Formula  Symmetry  System  Functional  Remark  Result
gaseous ZnCl(OiPr)  -  name: chloro(isopropoxo)zinc  ωB97X-D3(BJ)  -  zero-point energy 2.708 eV
trimethyl(pyrrolidino)silane adsorbed on amorphous HfO2 with 6.7 OH per nm²  -  adsorbed without dissociation, 0.84/nm²  r2SCAN+rVV10  one small patch, and a learned potential made the glass  net Bader charge on the adsorbate 0.02 e; vacuum level shift on adsorption -0.36 eV
the reaction cyclo[CCH2CH2CHCHCH2CHCH]* + O* → cyclo[CCCH2CH2CHCHCH2CH]* + OH* on Rh(211)  -  -  rev-vdW-DF2  this method missed its lab check  activation barrier from the separately adsorbed reactants 1.19 eV
gas-phase dissociative electron attachment e⁻ + AlMe3(PH3) → AlMe2(PH3) + CH3⁻  -  -  ωB97M-V//ωB97X-D3(BJ)  not checked against measurements  thermochemical threshold energy at 0 K 3.62 eV
diamond cubic Si  Fd-3m, #227  substitutional Re (ReSi), total spin moment of 1 μB in the 0 charge state and 0 μB in the -1 charge state  r2SCAN + one-dimensional multiphonon theory with HSE06 coupling  other routes probably dominate; such values missed their lab check badly, and real capture can be far faster  direct multiphonon capture cross-section at 300 K (electron capture at charge 0) 8.3e-24 cm²
NbCl5 adsorbed on the bare (110) facet of W  -  adsorbed without dissociation, 0.88/nm²  rev-vdW-DF2  the same calculation in r2SCAN+rVV10 missed its lab check; at best metastable, as a reacted form is lower in r2SCAN+rVV10  adsorption energy (negative if bound) -4.32 eV
unsupported ultrathin film of rutile-phase GeO2 (P42/mnm) consisting of 3 cation planes parallel to (110)  -  adsorbate-free  r2SCAN+rVV10  not checked against measurements  mean bond length of O bound to 2 cations (at the surface) 1.80 Å; mean Bader charge of O bound to 2 cations (at the surface) -1.22 e; mean bond length of O bound to 3 cations (at the surface) 1.89 Å; mean Bader charge of O bound to 3 cations (at the surface) -1.25 e
gaseous Ru(O2CH)2⁻  -  doublet, anion of: bis(formato)ruthenium  ωB97M-V//ωB97X-D3(BJ)  a ground state's spin is unsure  electronic energy of the quartet relative to the doublet 0.06 eV